| formula | case | theory | remark | recoil energy threshold [eV] | ratio of the threshold recoil energy Tth to the fixed-atom removal energy E_rem |
|---|---|---|---|---|---|
| β-Si3N4(0001) with 6.0 Si-H and 6.0 NH per nm² | recoil ejection of H from the surface, momentum imparted along the outward normal to the topmost atom, H, held to the surface by 1 H-Si bond, 1.50 nm² surface cell at 0 K | r2SCAN molecular dynamics | not checked against measurements | 4.22 | 1.03 |
| Si(100)(2×1) with OH–Si–Si–H dimers all oriented the same way in the row, after Cl replaces 1.7 OH/nm² | recoil ejection of Cl from the surface, Cl recoil perpendicular to and away from the surface, site 0.10 Å below the outermost atom, 1 Cl–Si surface bond, cell area 1.18 nm², 0 K | r2SCAN molecular dynamics | this method missed its lab check on differences between elements' cohesive energies | 4.88 | 1.17 |